Simulation summary

Al2O3/Al0.25Ga0.75N(0001) interface, Al atom (bonded to 3 N at 1.87 to 1.93 Å; 1.9 Å from the defect's centre; 3.5 Å into the Al0.25Ga0.75N from the interface at the Ga face (0001) of Al0.25Ga0.75N) at an N vacancy (charge 0; spin moment 1 μB; 4.0 Å into the Al0.25Ga0.75N from the interface at the Ga face (0001) of Al0.25Ga0.75N) in a stack
functional: HSE06 ΔSCF
remark: atoms' shifts narrowly missed their lab check; one small model of the interface; the glass has partly ordered; the mean of any spin-split line; includes a move of the unpaired electrons, which photoemission may not show; the frozen core made Al's shifts 12% off in test molecules
Al 2p XPS peak shift towards higher binding energy from the mean peak position inside defect-free Al0.25Ga0.75N: 0.12 eV